First-principles data

When a neutral selenium monovacancy (VSe) (site 3 of 3) in Pb3Se2Te (space group P2/m) (24-site supercell, all Δμ = 0 relative to the elemental phases) is calculated with DFT-r2SCAN, the defect formation energy is 2.50 eV.

We ran PET-OMAD-S (machine-learned potential) on a neutral selenium monovacancy (VSe) (next to 4 Pb and 2 Sn) in lead tin selenide PbSnSe2 (space group P-1) (32-site supercell, all Δμ = 0 relative to the elemental phases) and found that its defect formation energy is 2.05 eV.

When a neutral carbon monovacancy (VC) (site 2 of 6) in MoTa3Si2C6 (space group P3m1) (48-site supercell, all Δμ = 0 relative to the elemental phases) is calculated with DFT-r2SCAN, the defect formation energy is 1.08 eV.

We ran optB88-vdW on a neutral tellurium monovacancy (VTe) (next to 3 Hf) in a sheet of hafnium niobium telluride Hf2NbTe6 (27-site supercell, all Δμ = 0 relative to the elemental phases) (remark: doubtful: it includes the strain energy of another functional's geometry) and found that its defect formation energy is 2.34 eV.

We ran DFT-HSE06 on neutral interstitial titanium (Ti_i) in titanium aluminum nitride Ti5Al2N3 (space group R-3m) (40-site supercell, all Δμ = 0 relative to the elemental phases) (remark: doubtful: it includes the strain energy of another functional's geometry) and found that its defect formation energy is 4.46 eV.

We ran r2SCAN+SOC on neutral antisite tellurium on the sulfur sublattice (TeS) (next to 1 Sn and 2 Te) in a sheet of SnTeS4 (36-site supercell, all Δμ = 0 relative to the elemental phases) and found that its defect formation energy is 0.30 eV.

We ran AM05 on a neutral aluminum monovacancy (VAl) (18-fold site) in zirconium chromium aluminum carbide ZrCrAlC (space group P-6m2) (32-site supercell, all Δμ = 0 relative to the elemental phases) (remark: doubtful: it includes the strain energy of another functional's geometry) and found that its defect formation energy is 2.55 eV.

When a neutral ruthenium monovacancy (VRu) (site 2 of 3) in Ti-Ru-Ir-Al compound Ti2Ru3Ir3Al4 (space group Imm2) (24-site supercell, all Δμ = 0 relative to the elemental phases) is calculated with rev-vdW-DF2 (remark: doubtful: it includes the strain energy of another functional's geometry), the defect formation energy is 2.12 eV.

We ran PET-MAD-S 1.6 (machine-learned potential) on a neutral niobium monovacancy (VNb) (site 2 of 3) in Nb-Rh compound Nb7Rh (space group R-3m) (32-atom supercell, Rh-rich conditions) and found that its defect formation energy is 2.02 eV.

We ran DFT-PBEsol on a neutral scandium monovacancy (VSc) (site 3 of 3) in Sc5PS4 (space group Immm) (30-site supercell, all Δμ = 0 relative to the elemental phases) and found that its defect formation energy is 2.41 eV.

When a neutral arsenic monovacancy (VAs) in Mo2AsS2 (space group P-1) (30-site supercell, all Δμ = 0 relative to the elemental phases) is calculated with DFT-r2SCAN, the defect formation energy is 1.75 eV.

When a neutral nickel monovacancy (VNi) in Pt-Ni-Cu compound Pt2NiCu5 (space group Pbam) (32-site supercell, all Δμ = 0 relative to the elemental phases) is calculated with SOGGA (remark: doubtful: it includes the strain energy of another functional's geometry), the defect formation energy is 1.41 eV.

When the neutral boron interstitial (B_i) in Cu-Al-Sn compound Cu14AlSn (space group Amm2) (48-site supercell, all Δμ = 0 relative to the elemental phases) is calculated with DFT-HSE06 (remark: doubtful: it includes the strain energy of another functional's geometry), the defect formation energy is 2.17 eV.

We ran rev-vdW-DF2 on a neutral niobium monovacancy (VNb) in Nb2CP MAX phase (32-site supercell, all Δμ = 0 relative to the elemental phases) (remark: doubtful: it includes the strain energy of another functional's geometry) and found that its defect formation energy is 3.78 eV.

We ran PET-OMat-S (machine-learned potential) on a neutral copper monovacancy (VCu) in potassium copper telluride KCuTe (space group P-6m2) (24-site supercell, all Δμ = 0 relative to the elemental phases) and found that its defect formation energy is -0.18 eV.

When neutral antisite molybdenum on the tantalum sublattice (MoTa) in tantalum niobium molybdenum phosphide TaNbMo4P6 (space group P-6m2) (48-site supercell, all Δμ = 0 relative to the elemental phases) is calculated with DFT (LDA) (remark: doubtful: it includes the strain energy of another functional's geometry), the defect formation energy is 0.50 eV.

We ran AM05 on a neutral Ni vacancy in Ir3NiSi2 (space group P-4m2) (24-atom cell, from the pure elements) (remark: doubtful: it includes the strain energy of another functional's geometry) and found that its defect formation energy is 1.82 eV.

We ran DFT-PBEsol on a neutral titanium monovacancy (VTi) (10-fold site) in titanium iridium silicide Ti3Ir2Si3 (space group Cmcm) (48-site supercell, all Δμ = 0 relative to the elemental phases) and found that its defect formation energy is 3.35 eV.

When neutral antisite scandium on the palladium sublattice (ScPd) (site 3 of 4) in Sc-Pd-Ag compound ScPd9Ag2 (space group P4/mmm) (24-site supercell, all Δμ = 0 relative to the elemental phases) is calculated with DFT-PBEsol, the defect formation energy is -2.62 eV.

When neutral antisite gallium on the indium sublattice (GaIn) (site 1 of 2) in GaIn4Te3Se2 (space group C2/m) (30-site supercell, all Δμ = 0 relative to the elemental phases) is calculated with DFT-PBEsol, the defect formation energy is 0.17 eV.

We ran DFT-PBEsol on a neutral antimony monovacancy (VSb) in Ga4PAsSb2 (space group Pmm2) (32-site supercell, all Δμ = 0 relative to the elemental phases) and found that its defect formation energy is 1.98 eV.

When a neutral Sb interstitial in Ga6P3As2Sb (space group Pmm2) (24-atom cell, from the pure elements) is calculated with SCAN+rVV10 (remark: doubtful: it includes the strain energy of another functional's geometry), the defect formation energy is 3.70 eV.

We ran DFT-r2SCAN on a neutral aluminum monovacancy (VAl) in indium aluminum phosphide In2AlP3 (space group P21) (24-site supercell, all Δμ = 0 relative to the elemental phases) (remark: doubtful: it includes the strain energy of another functional's geometry) and found that its defect formation energy is 4.69 eV.

When neutral antisite silver on the lithium sublattice (AgLi) in lithium radium silver arsenide LiRaAgAs2 (space group I-4m2) (25-site supercell, all Δμ = 0 relative to the elemental phases) is calculated with MS-B86bl (remark: doubtful: it includes the strain energy of another functional's geometry), the defect formation energy is 1.17 eV.